polar orthorhombic Hf0.5Zr0.5O2 (space group 29) with cation-site Ho at 6.25% and compensating O vacancies on 1.56% of the O sublattice, stress-free, one Hf15Zr15Ho2O63 SQS, homogeneous ferroelectric reversal along the tetragonal-mediated path
functional: r2SCAN+rVV10
mean travel of the anions relative to the cations: 0.536 Å
effective charge of an anion over its travel: -1.96 e

Y2Si2O7 with an amorphous structure, reaction Si-O + NH3 → Si-NH2 + H-O of one molecule with one Si-O bond, one low-TS site: 1.61 Å Si–O bond, target Si with 4 O nearest neighbours, departing O with 1 Si and 2 Y nearest neighbours at angles of 120° and 130° to the bond, after reaction (product)
functional: r2SCAN+rVV10
remark: a learned potential made the glass; other bonds change too; the attacked bond doesn't fully break
distance from the attacked Si to the leaving O: 1.76 Å
distance from the attacked Si to the molecule's N: 1.88 Å
distance from the molecule's N to the transferred H: 3.42 Å
distance from the leaving O to the transferred H: 0.97 Å

Sb2Te3, primary knock-on tellurium atom, tetradymite, 3 × Sb coordination, 140-atom box at 0 K, r2SCAN+rVV10 equilibrium lattice, recoil about 3° off [10-10] and 64° off a bond, impact parameter 1.8 Å to the Sb atom 4.9 Å downstream, one 8.29 eV trajectory
functional: r2SCAN molecular dynamics
potential energy over the perfect crystal's (at 79.27 fs): 4.78 eV
potential energy over the perfect crystal's (at 120.41 fs): 5.02 eV
potential energy over the perfect crystal's (at 180.41 fs): 5.73 eV
potential energy over the perfect crystal's (at 262.91 fs): 5.75 eV
potential energy over the perfect crystal's (at 397.91 fs): 5.42 eV
potential energy over the perfect crystal's (at 592.91 fs): 5.24 eV

amorphous In-Ga-O with In:Ga = 2:1, In atom (bonded to 7 O; 3.68 Å from the defect) at an O vacancy holding two H (charge 0; as two H on metals; the missing O was bonded to 1 In and 2 Ga; nearest metals Ga at 1.9 Å, Ga at 2.0 Å, In at 2.5 Å, In at 3.1 Å and In at 3.3 Å)
functional: LAK on r2SCAN geometries
remark: such values missed their lab check, which had only other elements; a learned potential made the glass
quadrupole coupling C_Q of ¹¹⁵In: 165 MHz

bare tetragonal SrTiO3(001), SrO-ended, ordered monolayer of the sulfonic acid C18H38O3S (R-SO3H → RSO3* + H*, R = octadecyl, H* on a surface anion), 2.2 molecules per nm², 2 per cell
functional: optB88-vdW on rev-vdW-DF2 geometries
remark: not checked against measurements
reaction energy per molecule (from the uncoated surface and the gas, negative if favourable): -5.07 eV

amorphous In-Ga-Zn oxide (In:Ga:Zn = 1:1:2), O atom (bonded to 2 Ga and 2 Zn; 3.74 Å from the defect) at interstitial H (charge -1; as a hydroxyl; nearest metals Ga at 2.3 Å, Zn at 2.4 Å, In at 3.0 Å, Ga at 3.1 Å and In at 3.1 Å)
functional: HSE06 on r2SCAN geometries
remark: such values missed their lab check; a learned potential made the glass; it may ionize in a larger cell; metals trap two of the electrons, and in HSE06 such forms are almost never as stable as charge +1
quadrupole coupling C_Q of ¹⁷O: 3.36 MHz

(101) surface of α-cristobalite SiO2 bearing 2.4 trimethylsiloxy and 2.4 OH groups per square nanometer, N atom (in a molecule with no bond to the surface; bonded to 3 H; accepting an H bond from O, donating an H bond to O) of intact adsorbed NH3, adsorption density 0.61 nm⁻²
functional: r2SCAN on r2SCAN+rVV10 geometries
remark: one of several forms of this termination
Bader charge of N (ground state): -1.27 e
Bader charge of N (with the core hole, counting its charge): -1.30 e
adsorbate's gain of Bader electrons with the core hole (which overstates the charge transfer): 0.16

hexagonal La2O3 (P-3m1), Ti on La's site, net spin 0 μB at charge +1 and 1 μB at charge 0
functional: HISS
remark: this method missed its lab check
transition level above valence band (+1/0): 4.25 eV
transition level below conduction band (+1/0): 1.64 eV

reaction MoHCp(CO)3* → MoCp(CO)3* + H* on Mo(110) precovered with 9.1 CO per nm², in-plane cell area 1.75 nm²
functional: r2SCAN+rVV10//rev-vdW-DF2
remark: the same calculation in rev-vdW-DF2 missed its lab check on clean surfaces' barriers; any barrier to entering the layer is left out
energy of the transition state relative to the gas-phase reactant: -4.49 eV

a-In–Ga–Zn–O with cation ratio In:Ga:Zn = 1:1:4, In atom (with a share of the trapped electrons; neighbours O at 2.11, 2.12 and 2.12 Å; nearest metal In at 2.80 Å; 1.77 Å from the defect) at an O vacancy with one H 3.6 Å away (charge -1; as H on metal; the missing O was bonded to 2 In and 2 Zn; the metals nearest to the vacant site are In at 1.8 Å, In at 2.1 Å, Zn at 2.3 Å, Zn at 2.4 Å and In at 3.5 Å)
functional: LAK on r2SCAN geometries
remark: such values missed their lab check, which had only other elements; a learned potential made the glass; it may ionize in a larger cell; metals trap two of the electrons, and in HSE06 such forms are almost never as stable as charge +1; the sign means little, as η is near 1
quadrupole coupling C_Q of ¹¹⁵In: -201 MHz
field-gradient asymmetry η: 0.89

β-Si3N4(0001) slab with 6.0 NH2 and 6.0 NH surface sites per nm², reaction Ga-N-H* + BCl3 → Ga-N-BCl2* + HCl (next cycle's ligand exchange; following N-H* + GaMe3 → N-GaMe2* + CH4 and then N-GaMe2* + NH3 → N-GaMe(NH2)* + CH4 and then N-GaMe(NH2)* + NH3 → N-Ga(NH2)2* + CH4; the grafted Ga is bonded to one N and one NH2 of the surface), in-plane supercell area of 1.50 nm²
functional: r2SCAN+rVV10
remark: charges from the smooth valence density
Bader charge of the reacting H atom at the transition state: 0.55 e
Bader charge of the reacting B atom at the transition state: 2.11 e
Bader charge of the reacting Cl atom at the transition state: -0.74 e

Ni on Si's site near the interface of pseudomorphic Si0.75Ge0.25 on Si(001), Δz = 1.9 Å into Si from interface 1, site with coordination 4 (all Si)
functional: HSE06 hybrid DFT
remark: one site in one model
net spin moment (charge state 0): 0.00 μB
length of the Ni atom's shortest bond, to Si (charge state 0): 2.225 Å
intrinsic atomic orbital (IAO) charge of the Ni atom (charge state 0): 0.39 e

Ru/o-ZrO2/Ru stack in short circuit ((111)-oriented Pca2_1 film, (0001)-oriented metal), 6 cation planes thick, hcp Ru strained to fit the film, abrupt single-domain model, polarization counted from cubic fluorite, with 1/2 N added for each outermost cation at its top interface, polarized away from the top interface
functional: PBEsol on r2SCAN+rVV10 geometries
remark: not checked against measurements; includes any change in the interface's reconstruction
energy change from the stoichiometric interface (relative to N2 at 0 K, uncorrected): -0.49 eV per N added

gaseous Co(NH2)(iPr-amd), name: amido(N,N'-diisopropylacetamidinato)cobalt
functional: binary-encounter-Bethe (BEB) theory on G0W0 levels//ωB97X-D3(BJ)
remark: not checked against measurements
total electron-impact ionization cross section at 8 eV: 0.0615 Å²
total electron-impact ionization cross section at 10 eV: 0.773 Å²
total electron-impact ionization cross section at 12 eV: 1.88 Å²
total electron-impact ionization cross section at 15 eV: 4.97 Å²
total electron-impact ionization cross section at 20 eV: 11.9 Å²
total electron-impact ionization cross section at 30 eV: 22.2 Å²

amorphous In-Ga-Zn oxide (In:Ga:Zn = 1:4:1), Ga atom (bonded to 4 O; 3.63 Å from the defect) at an O vacancy holding one H (charge +1; as H on metal; the missing O was bonded to 1 In, 1 Ga and 2 Zn; nearest metals Zn at 1.9 Å, Zn at 1.9 Å, In at 2.2 Å, Ga at 2.5 Å and Ga at 3.6 Å)
functional: HSE06 on r2SCAN geometries
remark: such values missed their lab check; a learned potential made the glass
quadrupole coupling C_Q of ⁷¹Ga: 29.7 MHz

ordered Mg0.75Cd0.25Te (#215), Nb_Mg, alloy with an ordered atomic arrangement
functional: DD-RSH-CAM
remark: spin-orbit coupling matters here, and is left out; less sure for a partly filled d or f shell
transition level above valence band (+2/+1): 0.35 eV
transition level below conduction band (+2/+1): 3.00 eV
transition level above valence band (+1/0): 2.11 eV
transition level below conduction band (+1/0): 1.25 eV

V_Si near the SiO2/Si0.75Ge0.25(110) interface (Si0.75Ge0.25 pseudomorphic to Si), at a depth of 4.7 Å in the Si0.75Ge0.25 from interface 1, with 1 Ge + 3 Si as nearest neighbors
functional: HISS
remark: one site in one model; shallow levels aren't counted
stable charge with the Fermi level at the VBM of Si0.75Ge0.25: 0.00 e
stable charge with the Fermi level at the CBM of Si0.75Ge0.25: -1 e

reaction Mo(N(CH3)2)3(NH)* → Mo(N(CH3)2)2(NH)* + N(CH3)2* on Mo/N-terminated β-Mo2N(001)
functional: rev-vdW-DF2
remark: this method missed its lab check
activation barrier from the adsorbed reactant: 0.87 eV

MoC (#187), La_Mo, Δμ_i ≤ 0 and vacancy E_f ≥ 0 as the only bounds on the rich limits, no limits from other compounds
functional: RPBE on r2SCAN geometries
remark: not checked against measurements
solution energy (Mo-rich, La from bulk La): 5.91 eV
solution energy (C-rich, La from bulk La): 5.55 eV

amorphous In-Zn-O with In:Zn = 1:2, O atom (bonded to 2 In and 2 Zn at 2.00 to 2.22 Å) (the higher in coupling of 2 such), no defects, quench #7
functional: r2SCAN meta-GGA
remark: such values missed their lab check; a learned potential made the glass
quadrupole coupling C_Q of ¹⁷O: 2.63 MHz
field-gradient asymmetry η: 0.70

SiHCl3* → SiHCl2* + Cl* step on PtSi(011) with Si termination, axes b < a < c, and 5.1 F per nm² preadsorbed, in-plane cell area 1.58 nm²
functional: optB88-vdW//rev-vdW-DF2
remark: the same calculation in rev-vdW-DF2 missed its lab check on clean surfaces' barriers; the surface itself rearranges; the layer rearranges into a higher form than its reference, and a lower one may exist
reverse activation barrier from the separately adsorbed products: 1.64 eV

interstitial H near the a-Y2O3/a-SiO2 interface, located 5.6 Å inside the amorphous Y2O3 layer from interface 2, coordinated by 1 O + 1 Y at charge +1 and by 4 Y at charge -2
functional: HISS
remark: one site in one model; one charge is only metastable; the glass itself may hold the carrier; its depth differs with its charge; the same calculation in HSE06 missed its lab check
transition level above valence band of amorphous Y2O3 (-1/-2): 6.07 eV

interstitially incorporated C close to where the SiO2 film meets the 4H-SiC(11-20) substrate, a-SiO2, distance to interface 1 = 4.7 Å, q = +2: bonds to 2 O + 1 Si, q = -2: bonds to 1 O + 2 Si
functional: HISS
remark: one site in one model; includes a wider rearrangement of the stack; the defect moves or rebonds away from this site; not converged with the cell's size; its depth differs with its charge; the same calculation in HSE06 missed its lab check
effective correlation energy U (charge 0): 1.65 eV

Rh(CH2CHCH2)3* + O* → Rh(CH2CHCH2)2(CH2CHCH)* + OH* on Rh(211) predosed to 7.9 O per nm², in-plane cell area 1.78 nm²
functional: optB88-vdW//rev-vdW-DF2
remark: the same calculation in rev-vdW-DF2 missed its lab check on clean surfaces' barriers; the barrier may be far too high, as the path may not begin at the reactant's lowest pose; the layer rearranges into a higher form than its reference, and a lower one may exist; it binds differently on the clean surface; the clean surface's cell may differ in width
energy of the transition state less that on the clean surface, both relative to the gas: 3.29 eV

Al (#225), randomly distributed substitutional Nb on Al sites, c = 5.8/100 per lattice site
functional: r2SCAN on PBEsol geometries
rough share of the projected density of states at the Fermi level (on Al): 58 %
rough share of the projected density of states at the Fermi level (on Nb): 42 %

interstitial C at the coincidence interface of Si-terminated CoSi2(111) with bcc Ta(110), one solute atom per 1.22 nm², matched at 5:8 surface cells, rotated by 24.7°, Ta strained by 0.5% and -1.5%
functional: DFT (PBEsol)
remark: not checked against measurements; an idealized interface, with no sites tried inside the Ta; it's nearly two separate defects in one place
segregation energy from its most stable form, which pushes one Co off its site into an interstice, in bulk CoSi2 (negative if bound) (most stable site): -2.87 eV

SiHCH2CHCH2(ads) → CH2CHCH2(ads) + SiH(ads) on NiSi(010) (Ni–Si termination, axis order b < a < c)
functional: rev-vdW-DF2
remark: this method missed its lab check
activation barrier from the adsorbed reactant: 0.92 eV

the gas-phase dissociative electron attachment e⁻ + P(OH)(OiPr)2 → P(OH)(OiPr)⁻ (as loosely held pieces) + OiPr
functional: ωB97M-V//ωB97X-D3(BJ)
remark: not checked against measurements; a ground state's spin is unsure
thermochemical threshold energy at 0 K: 3.57 eV

adsorbate-free Si(001)-(2×1) strained biaxially by +1.5% in the surface plane, reaction In (adatom) + Si (top layer) → In (top layer) + Si (adatom) (an adatom's exchange into the top layer), A = 2.44 nm² per surface cell
functional: r2SCAN+rVV10
remark: its electronic state is in doubt
zero-point correction to the reaction energy: 0.00 eV

SiO2 on Si3N4, Si atom (bonded to 4 N at 1.66 to 1.85 Å; 2.8 Å from the defect's centre; 4.5 Å into the amorphous Si3N4 from the other interface) at a Si dangling bond (backed by three N) with Sb in place of the Si (charge +1; spin moment 1 μB; 6.7 Å into the amorphous Si3N4 from the interface) in a stack
functional: PBEsol ΔSCF on HSE06 geometries
remark: atoms' shifts narrowly missed their lab check; one small model of the interface; the mean of any spin-split line; the frozen core made Si's shifts 12% too large in test molecules
core-level Si 2p binding-energy shift (relative to the same atom without the defect): 0.22 eV

tetragonal (P42/nmc) Hf0.75Zr0.25O2 with Ca on 3.12% of the cation sites and compensating vacancies on 1.56% of the O sites, stress-free, one quasi-random Hf23Zr8CaO63 cell
functional: DFT (PBEsol)
remark: the same calculation in r2SCAN+rVV10 missed its lab check
energy relative to the polar Pca21 phase: 42.4 meV per formula unit

amorphous In-Ga-Zn oxide (In:Ga:Zn = 4:1:1), O atom (neighbours In at 2.19 Å (which has 6 O), In at 2.20 Å (6 O), In at 2.24 Å (6 O), In at 2.36 Å (6 O), In at 2.46 Å (6 O)), defect-free, quenched sample 6, 1 eV broadening, energy scale calibrated to ZnO's measured peak
functional: r2SCAN with a full core hole
remark: such values missed their lab check; a learned potential made the glass
onset of the O K-edge absorption (where the cross-section reaches 0.25 Mb): 531.99 eV
centroid of the O K-edge absorption (over 528 to 548 eV): 537.86 eV
peak energy of the O K-edge absorption (1st of 2 peaks): 534.1 eV
peak energy of the O K-edge absorption (2nd of 2 peaks): 538.0 eV